Calculated properties

At the mBEEF level, monoclinic Br1 Cl1 I1 Y1 (C2, #5) (remark: doubtful: it includes the strain energy of another functional's geometry) shows an energy of mixing from YClBr2 and YClI2 in the C2/m structure of 1.676 meV/atom.